Computed values

| Formula | Case | Method | Remark | Log10 of the uptake rate on Rh(111) over that on SiO2 (250 °C) | Log10 of the uptake rate on Rh(111) over that on SiO2 (400 °C) | Log10 of the uptake rate on Rh(111) over that on SiO2 (550 °C) |
|---|---|---|---|---|---|---|
| clean Rh(111) vs. amorphous SiO2 with 4.1 OH/nm² | initial uptake of MoOCl4 with no inhibitor, partial pressure of the precursor: 10 Pa | transition-state theory on r2SCAN+rVV10 (no better than guessing on published processes) | this method missed its lab check on sticking probabilities; first steps on ideal surfaces, not a film's selectivity; one patch of a glass that a learned potential made; the slab has a lower form; this approach missed its lab check on selectivity; uptake on Rh(111) may be too high | 1.2 | 1.8 | 2.3 |